the reaction AlH(CH3)2I* → AlH(CH3)2* + I* on Al/Cu-terminated η2-CuAl(001) (axes b < c < a); harmonic transition-state theory on r2SCAN+rVV10//rev-vdW-DF2 (remark: the same calculation in rev-vdW-DF2 missed its lab check on barriers); 200 °C forward rate constant, log10(k/s⁻¹): 8.3; 300 °C forward rate constant, log10(k/s⁻¹): 8.9; 400 °C forward rate constant, log10(k/s⁻¹): 9.4; log10 of the backward rate constant in site⁻¹ s⁻¹ at 300 °C and unit coverages: 6.8
dissociation of adsorbed SiHCl3 into adsorbed SiCl3 and adsorbed H on the Si-terminated (021) surface of ZrSi2 (c < a < b setting); harmonic transition-state theory on rev-vdW-DF2 (remark: this method missed its lab check on barriers); 200 °C forward rate constant, log10(k/s⁻¹): 10.7; 300 °C forward rate constant, log10(k/s⁻¹): 10.9; 400 °C forward rate constant, log10(k/s⁻¹): 11.1; log10 of the backward rate constant in site⁻¹ s⁻¹ at 300 °C and unit coverages: 0.0; log10 of the reactive sticking coefficient at 300 °C: -1.9
reaction SiN(CH3)2* + H* → HN(CH3)2* + Si* on Si/Ti-terminated Ti5Si3(0001); harmonic transition-state theory on r2SCAN+rVV10//rev-vdW-DF2 (remark: the same calculation in rev-vdW-DF2 missed its lab check on barriers; run without spin, with rev-vdW-DF2's change with spin added; the program warned about an electronic state; the saddle is only one stage's, and another may be higher; a much lower path may exist; DFT didn't follow the whole path); log10 k_fwd (s⁻¹ per site, unit coverages) at 200 °C: -13.4; log10 k_fwd (s⁻¹ per site, unit coverages) at 300 °C: -8.7; log10 k_fwd (s⁻¹ per site, unit coverages) at 400 °C: -5.4; log10 of the backward rate constant in site⁻¹ s⁻¹ at 300 °C and unit coverages: 3.7
reaction Hf(N(CH3)2)3(NH2)(Cp)* → Hf(N(CH3)2)3Cp(NH)* + H* on Hf/N-terminated HfN(100); harmonic transition-state theory on optB88-vdW//rev-vdW-DF2 (remark: the same calculation in rev-vdW-DF2 missed its lab check on barriers; only an estimate, as no saddle converged); 200 °C forward rate constant, log10(k/s⁻¹): 2.1; 300 °C forward rate constant, log10(k/s⁻¹): 3.9; 400 °C forward rate constant, log10(k/s⁻¹): 5.2; log10 of the backward rate constant in site⁻¹ s⁻¹ at 300 °C and unit coverages: -5.9